DFT results

HSE06 hybrid DFT predicts that Au₅Ag intermetallic (P6̄2m, No. 189) (under +1.5% shear between [0001] and [112̄0]) has a theoretical electronic band gap of 0.00 eV.
r2SCAN meta-GGA predicts that CsRbSe (cesium rubidium selenide) (F4̄3m, No. 216) (using the CsRbTe cell parameters) has a theoretical electronic band gap of 1.83 eV.
SCAN0 gives LiLaS₂ (lithium lanthanum sulfide) (P3̄m1, No. 164) (using the LiYS₂ cell parameters) a theoretical electronic band gap of 3.43 eV.
HSE06 hybrid DFT gives CaZn₅Te₆ (calcium zinc telluride) (P3̄1m, No. 162) a theoretical electronic band gap of 0.00 eV.
DFT (PBEsol) predicts that V₆IrGa intermetallic (Pm3̄, No. 200) has a theoretical electronic band gap of 0.00 eV.
HSE06 hybrid DFT gives Al₂In₅P₄As₃ (R3m, No. 160) (+2.4% biaxial strain parallel to (0001), zero out-of-plane strain) a theoretical electronic band gap of 1.07 eV.
HSE06+D3(BJ) predicts that Sr₂TeBr₂ (P3̄m1, No. 164) has a theoretical electronic band gap of 3.72 eV.
r2SCAN meta-GGA predicts that Ca₂Rh₃Sb (calcium rhodium antimonide) (R3̄m, No. 166) has a theoretical electronic band gap of 0.00 eV.